- RuCoAl (No. 63): LDA electronic density of states near the Fermi level (within about 0.2 eV) 1.149 states/eV per atom, spin polarization P close to the Fermi level -25.64 %, largest local magnetic moment (spin contribution) 1.448 μ_B
- AgGaTe2 (R-3m), on the lattice of InGaTe2: PBEsol electronic density of states near the Fermi level (within about 0.2 eV) 0.653 states/eV per atom, Fermi-surface average of v_F 6.192 10⁵ m/s, isotropically averaged Drude plasma energy 5.398 eV, Drude plasma frequency for light polarized in the basal plane 5.499 eV, Drude ħω_p (c-axis component) 5.190 eV, bulk resistivity × MFP, directional mean 11.86 10⁻¹⁶ Ω m²